First-principles data

wurtzite ZnO [P63mc], Cu on Zn's site next to Sn on Zn's site, charge +2, spin 1/2, about C1 symmetry, nucleus: O with 1 Cu at 1.91 Å and 3 Zn at 1.97 to 2.00 Å, 1.91 Å from the atom with the most spin / HSE06 / a_iso(¹⁷O): -37.4 MHz / anisotropic ¹⁷O hyperfine coupling constant b (A∥ = a + 2b): -15.8 MHz / ¹⁷O NQCC: -1.98 MHz / asymmetry parameter η: 0.14 / integrated spin magnetization in the atom's Voronoi volume: 0.088 electrons / net s-electron spin within the atom's projector augmented-wave sphere: 0.005 electrons
amorphous oxide of Ga and Zn in the atomic ratio 1:2, Zn atom (with a share of the trapped electrons; neighbours O at 1.93, 2.03 and 2.07 Å; nearest metal Zn at 2.40 Å; 1.83 Å from the defect) at an O vacancy (charge 0; the missing O was bonded to 1 Ga and 3 Zn; nearest metals Zn at 1.7 Å, Zn at 1.8 Å, Zn at 1.9 Å, Ga at 3.0 Å and Zn at 3.2 Å) / HSE06 on r2SCAN geometries (remark: such values missed their lab check; a learned potential made the glass; includes a lasting rearrangement of the glass; the sign means little, as η is near 1) / QCC C_Q for Zn-67: -19.7 MHz / electric field gradient asymmetry parameter: 0.96
amorphous InGaZnO4 with 6.9 OH/nm², band of the torsion of OH bonded to Ga (mixed with the skeletal bend at Si bonded to four O; Ga-O stretch of O bonded to Ga and Si; 2 modes per cell) at the reacting site after the step O-H* + Si(OEt)4 → O-Si(OEt)3* + EtOH, in-plane cell area of 1.2 nm² / PBEsol (remark: such values missed their lab check in r2SCAN+rVV10; one small patch, and a learned potential made the glass; the product may have lower forms) / ω_harm (intensity-weighted mean): 602 cm^-1
non-crystalline In–Ga–Zn oxide with [In]:[Ga]:[Zn] = 2:1:3, O atom (bonded to 2 In and 2 Zn; 2.67 Å from the defect) at an O vacancy holding two H (charge 0; as two H on metals; the missing O was bonded to 4 In; nearest metals In at 2.2 Å, In at 2.3 Å, In at 2.4 Å, In at 2.8 Å and Zn at 3.0 Å) / r2SCAN (remark: not checked against measurements; a learned potential made the glass; with the core hole its sign may differ) / O 1s BE shift (initial state only) vs. mean O BE of the defect-free film: 0.05 eV / initial-state oxygen 1s core-electron binding energy minus that of the same atom without the defect: 0.33 eV
a Ga vacancy near the interface of pseudomorphic Al0.5Ga0.5N on GaN(0001), 6.2 Å into the GaN from interface 1, the Ga face, (0001), of GaN against Al0.5Ga0.5N, at a site bonded to 4 N / HSE06 (remark: one site in one model; a broken-symmetry spin state) / spin-only total magnetic moment of the supercell, charge state +1: 0.00 Bohr magnetons / d(N–N), shortest across the vacancy in the +1 charge state: 3.60 Å / Hirshfeld spin moment of the N atom carrying the most spin, charge state +1: 0.76 Bohr magnetons
gas-phase silylation Cu(dmap)2 + SiH2Cl2 → Cu(SiHCl2)(dmap) + Hdmap, Hdmap: 1-dimethylamino-2-propanol, dmap: 1-dimethylamino-2-propoxide / PW6B95-D3(BJ)//ωB97X-D3(BJ) (remark: not checked against measurements) / relative enthalpy of the transition state at 298 K, doublet path, step 2/2, versus separated reactants: 38.0 kJ mol⁻¹
freestanding Hf0.5Zr0.5O2 membrane with (011) faces and 8 cation layers, derived from the polar oIII polymorph (Pca2_1), P ∥ c, Hf/Zr layer-ordered, ε = -1.5% biaxial, 1 OH⁻ on the +P face and 1 H⁺ on the −P face per 36 Å² / PBEsol on r2SCAN+rVV10 geometries (remark: not checked against measurements; the bare film is only metastable) / ΔE_rxn per pair of charges added to the faces (clean-slab reference, H2O consumed, exothermic if negative): -2.894 eV
B1-MgO/B1-ZnO (110) superlattice, cation planes per layer: 1 and 1 alternating, stress: 0, space group: P4/mmm, axes: pseudocubic, a ≤ b / LDA (remark: the same calculation in r2SCAN+rVV10 missed its lab check) / ω_soft (E ∥ a): 189 cm^-1 / soft TO mode frequency for E ∥ b: 189 cm^-1 / wavenumber of the soft transverse optical phonon polarised along c: 259 cm^-1 / ratio of the soft-mode dielectric strength to the ionic permittivity along a: 0.19 / soft-mode dielectric strength normalised to the sum over all polar phonons (E ∥ b): 0.19 / relative contribution of the soft mode to the lattice dielectric constant along c: 0.52
clean InP(111)A-2×2, reaction Sb(CH3)3(g) → Sb(CH3)2* + CH3* (dissociative adsorption; Sb(CH3)2 goes to the P atom and CH3 to the In atom) at two bonded surface atoms (bare In and bare P), 1.80 nm² cell / r2SCAN+rVV10 (remark: its electronic state is in doubt) / zero-point vibrational contribution to the activation energy out of the adsorbed precursor state: -0.05 eV / zero-point energy correction to the transition-state energy relative to the separated reactants: -0.01 eV
a single Sb adatom at a B step (with a triangular microfacet) of Pd(111) / PBEsol (remark: the program warned about an electronic state) / E(step foot) − E(terrace): -0.977 eV
(111)-oriented polar orthorhombic Hf0.5Zr0.5O2 (space group Pca2_1) between short-circuited (0001)-oriented ruthenium electrodes, 6 cation planes thick, ordered alloy, hcp Ru strained to fit the film, abrupt single-domain model, polarization counted from cubic fluorite, with Sn in place of all the outermost cations at its top interface / LDA on r2SCAN+rVV10 geometries (remark: not checked against measurements; such voltages were far off in lab checks, mostly with the wrong sign) / top-minus-bottom electron barrier asymmetry at D = 0, expressed as a voltage: 0.37 V
bixbyite In2O3 [Ia-3], silicon–zinc defect pair (Si_In–Zn_In), charge 0, C1 symmetry, local vibrational mode: the 2nd highest of 4 found about its light atoms, mainly a stretch of O-Si / PBEsol at r2SCAN's lattice (remark: its lab check passed, but had no case like this; the structure may be metastable in r2SCAN) / harm. freq.: 728 cm^-1
α-SnO [P4/nmm], vacancy–hydrogen defect pair (V_Sn–H_i), charge -1, C1 but nearly Cs symmetry, local vibrational mode: the 2nd highest of 3, a bend or wag of H across its bond to O / r2SCAN / H→D isotope shift of the defect's harmonic vibrational frequency: -190.4 cm^-1 / harmonic H/D frequency ratio with the defect's H replaced by D: 1.328 / ¹⁶O → ¹⁸O isotope shift of the harmonic frequency for an O atom 0.97 Å from the defect H atom: -3.7 cm^-1
bare Au(111) surface, etch step CH3F(g) → CH3 (on 1 Au) + F (on 2 Au) (CH3F breaking its C-F bond), surface area of 1.16 nm² per cell / rev-vdW-DF2//r2SCAN+rVV10 (remark: not checked against measurements) / pre-reaction adsorption energy, negative for a bound state: -0.16 eV / energy change from the separated reactants to the product: 0.75 eV
wurtzite AlN co-doped with Ca (8.33% of cation sites) and Zr (8.33% of cation sites), uniform switching path through layered-hexagonal, (0001) film, ε_biax = +1%, one quasirandom Al40Ca4Zr4N48 cell / r2SCAN+rVV10 (remark: this method missed its lab check; real films switch at far lower fields) / forward-switching intrinsic E_c, from the steepest gradient of the energy–polarization path: 27.3 MV/cm / backward-switching intrinsic E_c, from the steepest gradient of the energy–polarization path: 26.2 MV/cm
non-crystalline In–Ga–Zn oxide with [In]:[Ga]:[Zn] = 1:4:1, O atom (bonded to 2 In and 2 Ga at 1.87 to 2.44 Å), pristine, quenched model 6 / HSE06 on r2SCAN geometries (remark: such values missed their lab check; a learned potential made the glass) / ¹⁷O C_Q: 3.15 MHz